Calculated properties

## gamma-molybdenum monocarbide (P-6m2)
DFT-LDA results
density of electronic states g(E) within roughly 0.2 eV on either side of the Fermi level: 0.211 states/eV per atom
mean magnitude of the group velocity on the Fermi surface: 5.794 10⁵ m/s

## CdZn2Ga2O6 (R3m)
GGA-PBEsol results
CBM effective mass: 0.13 m0